Computed values

crystal & symmetry & case & functional & remark & result \\
\hline
SiO$_{2}$ on the {0001} faces of 4H-SiC (structural model 4) & - & added O atom (bonded to 1 H at 0.96 Å and 1 C at 1.40 Å with an angle of 110°; 0.5 Å into the amorphous SiO2 from the interface at the Si face (0001) of 4H-SiC) at a regular C-C bond with added O (charge 0; 0.5 Å into the 4H-SiC from the interface at the Si face (0001) of 4H-SiC) in a stack & PBEsol ΔSCF on HSE06 geometries & atoms' shifts narrowly missed their lab check; one small model of the interface; a bond of the stack has broken; the named bond stays whole, and another breaks & O 1s CLS vs. mean BE inside defect-free a-SiO$_{2}$ -0.42 eV; initial-state O 1s CLS vs. the mean line of the defect-free a-SiO$_{2}$ interior 0.03 eV; screening contribution to the O 1s binding-energy shift with respect to the average inside the a-SiO$_{2}$ without the defect -0.45 eV \\
the reaction Mo(N(CH3)2)4* → Mo(CH3NCH2)(N(CH3)2)3* + H* on Mo(321) precovered with 6.6 CO per nm² & - & 1.67 nm² cell & r2SCAN+rVV10//rev-vdW-DF2 & the same calculation in rev-vdW-DF2 missed its lab check on clean surfaces' barriers; the layer rearranges into a higher form than its reference, and a lower one may exist & reaction barrier measured from the adsorbed reactant 0.58 eV \\
Si-Ge bond oxidation intermediate of Si(GeH$_{3}$)(OH)$_{2}$-GeH$_{3}$ (cluster model of SiGe) with HO$_{2}$⁻ in aqueous solution & - & 4 further explicit waters, etchant at 1 mol/L, multistep oxidation; at this point: adduct & B3LYP-D4/C-PCM & - & Si–Ge distance to the leaving group 2.445 Å \\
amorphous Ga-Zn-O with Ga:Zn = 1:5 & - & O atom (bonded to 1 Ga and 3 Zn; 3.49 Å from the defect) at an O vacancy (charge 0; the missing O was bonded to 1 Ga and 2 Zn; nearest metals Zn at 1.6 Å, Zn at 1.6 Å, Ga at 2.4 Å, Zn at 2.7 Å and Zn at 2.8 Å) & r2SCAN & such values missed their lab check; a learned potential made the glass; the sign means little, as η is near 1 & C_Q(¹⁷O) 3.22 MHz; asymmetry parameter η of the electric field gradient tensor 0.92 \\
free-standing rutile (P42/mnm) GeO$_{2}$(110) slab with 4 cation layers & - & 2×1 cell, with 2 HCl taken up on each face per 36 Å² cell & LDA on r2SCAN+rVV10 geometries & not checked against measurements; sensitive to the arrangement of H & absolute difference in E$_{vac}$ between the top and bottom surfaces 0.01 eV \\
a single Nb adatom on Ni(111) & - & - & transition-state theory on RPBE & the same calculation in r2SCAN+rVV10 missed its lab check on barriers; only a scale, as the barrier is under 3 kT & single-path hopping rate in the most favorable direction at 250 °C 2.7e+11 s⁻¹; single-path hopping rate in the most favorable direction at 400 °C 4.5e+11 s⁻¹ \\
surface reaction CHCCHCHCHCCH_ads → CHCCHCHCHCC_ads + H_ads on single-crystal Rh(100) & - & - & rev-vdW-DF2 & not checked against measurements & reaction energy E$_{rxn}$, non-interacting separate adsorbates 0.24 eV \\
gas-phase reaction [Be(OMe)2]2 → 2 Be(OMe)2 & - & - & ωB97M-V//PBE0-D3(BJ) & not checked against measurements & Gibbs free energy of reaction at 700 K and 1 bar 74 kJ mol⁻¹ \\
Ge–Si bond oxidation by aqueous H$_{2}$O$_{2}$/HF in the Ge(SiH$_{3}$)$_{2}$(OH)-SiH$_{3}$ cluster model of SiGe & - & 3 further explicit waters, etchant at 1 mol/L, its parts already together, multistep oxidation & ωB97M-V/SMD//B3LYP-D4 & this method missed its lab check & ΔG of the product complex vs. separated reactants (25 °C) -430.6 kJ mol⁻¹ \\
amorphous InGaZnO$_{4}$ with a low mass density of 5.53 g cm⁻³ & - & O atom (of a hydroxyl; neighbours Zn at 2.05 Å (which has 4 O), In at 2.12 Å (5 O); H at 0.967 Å; 0.97 Å from the defect) at interstitial H (charge +1; as a hydroxyl; nearest metals In at 2.5 Å, Zn at 2.6 Å, Zn at 2.8 Å, Ga at 2.9 Å and Zn at 3.2 Å) & r2SCAN with half a core hole & such values missed their lab check; a learned potential made the glass & O K-edge onset energy relative to that of the same atom in the defect-free cell 2.35 eV; O K-edge XAS centroid shift vs. the same atom in the defect-free structure 1.30 eV \\
inward diffusion of N at the Si-terminated IrSi(011) surface & - & axes b < a < c, the most weakly bound atom of an adsorbed layer of 5.1 N atoms/nm² (4 per cell), with the others left on the surface, from its most stable site on the surface to that up to 2.15 Å deep & rev-vdW-DF2 + harmonic transition-state theory & not checked against measurements; the layer reconstructs the surface, and other reconstructions may be lower; metastable, as a structure with two adatoms bonded lies lower; a whole plane shifted sideways, so it may depend on the slab's size; the saddle leads to a state with another adatom moved & log10 k (k in s⁻¹) at 200 °C -12.2; log10 k (k in s⁻¹) at 300 °C -7.8; log10 k (k in s⁻¹) at 400 °C -4.8 \\
isolated Sn adatom on Ir(111) & - & - & transition-state theory on r2SCAN+rVV10 & this method missed its lab check on barriers & single-path hopping rate in the most favorable direction at 25 °C 7e+09 s⁻¹; single-path hopping rate in the most favorable direction at 100 °C 2e+10 s⁻¹; single-path hopping rate in the most favorable direction at 250 °C 6.9e+10 s⁻¹ \\
GaEt3 adsorbed on chlorinated rutile TiO2(110), with 2.6 terminal Cl and 2.6 bridging Cl per nm² & - & coverage 0.87 per nm², intact & HSE06-D3//r2SCAN+rVV10 & not checked against measurements; depends on the slab's thickness; at best metastable, as a reacted form is lower in r2SCAN+rVV10 & E$_{ad}$ (negative values indicate attraction to the surface) -1.42 eV \\
amorphous In-Ga-Zn oxide (In:Ga:Zn = 5:1:6) & - & O atom (bonded to 2 In, 1 Ga and 1 Zn; 2.67 Å from the defect) at an O vacancy holding one H (charge -1; as H on metal; the missing O was bonded to 2 In and 1 Ga; nearest metals Ga at 1.6 Å, In at 1.7 Å, In at 2.4 Å, Zn at 3.3 Å and Zn at 3.7 Å) & HSE06 on r2SCAN geometries & such values missed their lab check; a learned potential made the glass; it may ionize in a larger cell; metals trap two of the electrons, and in HSE06 such forms are almost never as stable as charge +1 & C_Q(¹⁷O) 3.20 MHz \\
α-quartz SiO2 & P3221 & Ga on Si's site next to S on O's site, charge +2, C1 symmetry, atom: the defect's S, with 1 O and 1 Si as neighbours & r2SCAN & - & largest eigenvalue of the on-site force-constant matrix (all other atoms held fixed) 34.1 eV/Å²; middle eigenvalue of the on-site force-constant matrix with all other atoms held fixed 11.5 eV/Å²; smallest eigenvalue of the on-site force-constant matrix with all other atoms held fixed 2.89 eV/Å² \\
ligand redistribution TaF$_{5}$(g) + Ga(CH$_{3}$)$_{3}$(g) → Ta(CH$_{3}$)F$_{4}$(g) + Ga(CH$_{3}$)$_{2}$F(g) & - & - & CCSD(T)//ωB97X-D3(BJ) & not checked against measurements & enthalpy change of the reaction at 298 K 38.1 kJ mol⁻¹ \\
SiH$_{3}$SiHSiH$_{3}$ adsorbed on the Co/Si-terminated (100) surface of CoSi at an acetylacetonate precoverage of 2.6 nm⁻² & - & 1.56 nm² cell, acac: acetylacetonate & optB88-vdW//rev-vdW-DF2 & the same calculation in rev-vdW-DF2 missed its lab check on clean surfaces; the clean surface's cell may differ in width & change in adsorption energy relative to the clean surface (positive = weaker binding) 2.05 eV \\
SiMe3Cl adsorbed on diamond(111), with one H on each top C atom & - & coverage 1.14 per nm², intact & HSE06-D3//r2SCAN+rVV10 & not checked against measurements & E$_{ad}$ (negative values indicate attraction to the surface) -0.39 eV \\
a shorted capacitor of polar (Pca21) ZrO2 (001) between W(110) electrodes & - & 8 cation planes thick, bcc W strained to fit the film, abrupt single-domain model, polarization counted from cubic fluorite, with 1/2 O removed and 1/2 N added for each outermost cation at its top interface, polarized away from the top interface & PBEsol with a finer k-mesh on r2SCAN+rVV10 geometries & not checked against measurements; includes any change in the interface's reconstruction & energy change from the stoichiometric interface (relative to O2 and N2 at 0 K, uncorrected) 1.82 eV per O replaced \\
In-Ga-Zn oxide (amorphous, 1:2:1 metal atomic ratio) & - & In atom (neighbours O at 2.11, 2.14, 2.14, 2.14 and 2.34 Å; nearest metal Ga at 3.12 Å), defect-free, quenched sample 6 & r2SCAN ΔSCF & not checked against measurements; a learned potential made the glass & In 3d XPS binding energy shift vs. the mean over In atoms in the defect-free film 0.21 eV \\
hydroxylated β-Ga2O3(010), with 5.8 terminal OH and 5.8 bridging OH per nm² & - & reaction O-H* + Sn(iPr)(NMe2)3 → O-Sn(iPr)(NMe2)2* + HNMe2 (first ligand exchange), 1.37 nm² cell & r2SCAN+rVV10 & - & d(H–N) at the TS (bond formed) 1.29 Å; d(Sn–O) at the TS (bond formed) 2.52 Å; TS bond length of the O–H bond that is cleaved 1.21 Å; TS bond length of the Sn–N bond that is cleaved 2.16 Å; lower bound on the imaginary frequency of the transition state 940 cm⁻¹ \\
Pt(CH$_{3}$)$_{2}$(CO)$_{2}$ + SiCl(CH$_{3}$)$_{3}$ → Pt(CH$_{3}$)Cl(CO)$_{2}$ + Si(CH$_{3}$)$_{4}$ ligand-exchange transition state in the gas phase & - & singlet path & ωB97X-D3(BJ) & - & unsigned imaginary frequency ν$_{i}$ 225 cm⁻¹; d(H–Si) of the additional bond between the reactants 1.95 Å; Mayer bond order for the additional inter-reactant H-Si bond 0.15; total Hirshfeld charge of the reactant 1 fragment 0.25 e \\
gas-phase ion-pair formation e⁻ + Ge(OH)(OtBu) → Ge(OH)⁺ + OtBu⁻ + e⁻ & - & - & CCSD(T)//ωB97X-D3(BJ) & not checked against measurements & E$_{th}$ (thermochemical, 0 K) 9.13 eV \\
w-indium nitride & - & Hf-on-In substitution, charge +1, no free-carrier scattering, 1e20 defects/cm³ & PBEsol (partly with r2SCAN force constants) + T-matrix and Boltzmann transport & the same calculation in r2SCAN missed its lab check on dopants that give free carriers; the defect's scattering is probably a little low; the host's gap nearly or wholly closes in this functional & ⟨τ$_{ph}$-def⁻¹⟩ at 0.5 THz 0.011 ns⁻¹; ⟨τ$_{ph}$-def⁻¹⟩ at 1 THz 0.17 ns⁻¹; ⟨τ$_{ph}$-def⁻¹⟩ at 1.5 THz 0.80 ns⁻¹; ⟨τ$_{ph}$-def⁻¹⟩ at 2 THz 2.4 ns⁻¹; ⟨τ$_{ph}$-def⁻¹⟩ at 3 THz 5.8 ns⁻¹; ⟨τ$_{ph}$-def⁻¹⟩ at 4 THz 5.1 ns⁻¹ \\